DFT results

compound; system; method; remark; ¹⁷O NMR quadrupolar coupling parameter C_Q [MHz]
InGaZnO4 (amorphous, low density, 5.24 g/cm³); "O atom (bonded to 1 In and 2 Zn; 2.64 Å from the defect) at interstitial H (charge +1; as a hydroxyl; nearest metals Zn at 2.4 Å, Zn at 2.5 Å, In at 2.7 Å, Ga at 3.5 Å and In at 3.6 Å)"; LAK on r2SCAN geometries; "such values missed their lab check; a learned potential made the glass"; 4.22